Computed values

formula & system & theory & remark & saddle-point energy relative to the neutral site and NH3 at infinite separation [eV] \\
\hline
missing O atom near the interface of a SiO2 film on Si(001) & 0.0 Å into the Si from interface 1, total charge 0, reaction: Si-Si + NH3 → Si-NH2 + H-Si & HSE06 & one path at one site in one model; the bonds that change differ from those named; may include a change elsewhere in the stack; more than one step, with one saddle converged; not checked against measurements & 1.92 \\
O vacancy near the interface of SiO2 on the polar faces of 4H-SiC & 5.2 Å into the amorphous SiO2 from interface 1, the Si face, (0001), of 4H-SiC against SiO2, total charge 0, reaction: Si-Si + NH3 → Si-NH2 + H-Si & RPBE & one path at one site in one model; an end point may not be fully relaxed; more than one step, with one saddle converged; not checked against measurements & 1.90 \\